Computed values

Compound & Space group & Case & lab value & Functional & Remark & Result \\
\hline
(Ca, Si) co-doped layered hexagonal AlN with 16.7% Ca and 16.7% Si on the cation sites, layers held flat & - & epitaxially strained to the (0001) plane of the wurtzite phase at +1% biaxial strain, single Al32Ca8Si8N48 SQS & - & DFT (LDA) & not checked against measurements & lattice parameter a 3.193 Å; lattice constant c 4.481 Å \\
zinc blende GaN co-doped with 4.17% Sr and 4.17% Ge on the cation sites & - & zero pressure, one Ga44Sr2Ge2N48 SQS & - & DFT (PBEsol) & not checked against measurements & lattice parameter a 4.537 Å \\
polar o-phase Hf0.5Zr0.5O2 (Pca21, No. 29) with anion-site fractions of 3.12% N and 3.12% F & - & zero pressure, one Hf16Zr16O60N2F2 SQS & - & r2SCAN+rVV10 & not checked against measurements & lattice parameter a 5.251 Å; b 5.048 Å; lattice constant c 5.079 Å \\
zinc blende AlN with Ga on 8.33% of the cation sites and Y on 8.33% of the cation sites & - & stress-free, one quasi-random Al40Ga4Y4N48 cell & - & DFT (r2SCAN) & not checked against measurements & lattice parameter a 4.454 Å \\
layered hexagonal (held flat) Al0.75Sc0.25N with O on 6.25% of the anion sites and compensating vacancies on 2.08% of the cation sites & - & clamped to the wurtzite phase's (0001) plane at +2% biaxial strain, one quasi-random Al35Sc12N45O3 cell & - & r2SCAN+rVV10 & not checked against measurements & lattice parameter a 3.286 Å; lattice constant c 4.370 Å \\
perovskite BaZrO3 with 1 Ba replaced by Zn in a supercell of 8 formula units & - & stress-free, space group P1, pseudocubic axes a ≤ b ≤ c & - & DFT (PBEsol) & not checked against measurements & lattice parameter a 4.147 Å; lattice constant b 4.173 Å; lattice parameter c 4.180 Å; volume per f.u. 72.32 Å3; mean metal–anion–metal bridging angle between octahedra 165.4 degrees; maximum deviation of the cell angles from 90° 0.6 degrees \\
Ca-doped polar orthorhombic Hf0.75Zr0.25O2 (Pca2₁) with Ca on 6.25% of cation sites and charge-compensating vacancies on 3.12% of O sites & - & zero pressure, one Hf23Zr7Ca2O62 SQS & - & hybrid DFT (HSE06) & not checked against measurements & lattice parameter a 5.260 Å; b 5.045 Å; lattice constant c 5.106 Å \\
wz-ZnO:Na,In with 25% Na and 25% In as percentages of all cation sites & - & zero pressure, one Zn24Na12In12O48 SQS & - & r2SCAN+rVV10 & not checked against measurements & lattice parameter a 3.460 Å; lattice constant c 5.024 Å \\
8-formula-unit perovskite BaTiO3 supercell with 1 K for Ba and 1 Ta for Ti & - & Cm (No. 8), single SQS cell at zero stress, a ≤ b ≤ c in the pseudocubic setting & - & DFT (LDA) & not checked against measurements & lattice parameter a 3.953 Å; lattice constant b 3.953 Å; lattice parameter c 3.954 Å; volume per f.u. 61.78 Å3; mean metal–anion–metal bridging angle between octahedra 174.2 degrees; maximum deviation of the cell angles from 90° 0.1 degrees \\
zinc blende AlN with Ca on 6.25% of the cation sites and compensating vacancies on 2.08% of the N sites & - & stress-free, one quasi-random Al45Ca3N47 cell & - & r2SCAN+rVV10 & not checked against measurements & lattice parameter a 4.415 Å \\
TiO2 (anatase, 16 f.u.) with Ti partially replaced by 1 Be and 2 Sb & - & minimum-energy configuration among those examined, symmetry P1, at zero applied stress, ideal anatase axes ordered a ≤ b & - & r2SCAN+rVV10 & not checked against measurements & lattice parameter a 3.798 Å; lattice constant b 3.801 Å; lattice parameter c 9.558 Å; volume per f.u. 34.49 Å3; maximum deviation of the cell angles from 90° 0.3 degrees \\
layered hexagonal (held flat) AlN with In on 4.17% of the cation sites and Y on 4.17% of the cation sites & - & stress-free, one quasi-random Al44In2Y2N48 cell & - & r2SCAN+rVV10 & not checked against measurements & lattice parameter a 3.337 Å; lattice constant c 4.233 Å \\
(Li, Ta) co-doped layered hexagonal AlN with 12.5% Li and 12.5% Ta on the cation sites, layers held flat & - & zero pressure, one Al36Li6Ta6N48 SQS & - & DFT (PBEsol) & not checked against measurements & lattice parameter a 3.360 Å; lattice constant c 4.225 Å \\
layered hexagonal phase of ZnO with a calcium cation fraction of 25%, constrained to stay flat & - & epitaxially strained to the (0001) plane of the wurtzite phase at 0% biaxial strain, single Zn36Ca12O48 SQS & - & DFT (PBEsol) & not checked against measurements & lattice parameter a 3.365 Å; lattice constant c 4.895 Å \\
tetragonal titania & P4_2/mnm, tetragonal & structure type: rutile & a = 4.6 Å (rutile) & DFT (r2SCAN) & - & lattice parameter a 4.597 Å; lattice parameter c 2.953 Å \\
(Be, Ti) co-doped layered hexagonal GaN with 12.5% Be and 12.5% Ti on the cation sites, layers held flat & - & zero pressure, one Ga36Be6Ti6N48 SQS & - & DFT (LDA) & not checked against measurements & lattice parameter a 3.241 Å; lattice constant c 4.622 Å \\
Zn-doped polar orthorhombic Hf0.5Zr0.5O2 (Pca2₁) with Zn on 3.12% of cation sites and charge-compensating vacancies on 1.56% of O sites & - & (111) thin film under +2% biaxial strain, one quasirandom Zr16Hf15ZnO63 supercell & - & DFT (PBEsol) & not checked against measurements & lattice parameter a 5.289 Å; b 5.076 Å; lattice constant c 5.096 Å \\
SrO/BaO superlattice (rock salt, (111) orientation) & - & space group R-3m, 3 then 1 cation planes repeated, stress-free, pseudocubic axes c ≥ b ≥ a & - & r2SCAN+rVV10 & not checked against measurements & lattice parameter a 5.236 Å; lattice constant b 5.236 Å; lattice parameter c 5.236 Å; volume per f.u. 35.89 Å3; maximum deviation of the cell angles from 90° 0.2 degrees \\
AlN with 6.25% cation-site Zr doping compensated by 2.08% cation-site vacancies in the layered-hexagonal (h-BN-type) phase, layers held planar & - & epitaxially strained to the (0001) plane of the wurtzite phase at +1% biaxial strain, single Al44Zr3N48 SQS & - & DFT (r2SCAN) & not checked against measurements & lattice parameter a 3.184 Å; lattice constant c 4.398 Å \\
(101)-oriented TiO2/SiO2 superlattice in the rutile structure & - & 3 + 1 cation layers per period, relaxed at zero stress, P21/c, referred to the ideal rutile unit cell axes & - & r2SCAN+rVV10 & not checked against measurements & lattice parameter a 4.467 Å; lattice constant b 4.479 Å; lattice parameter c 2.900 Å; volume per f.u. 29.01 Å3; maximum deviation of the cell angles from 90° 0.4 degrees \\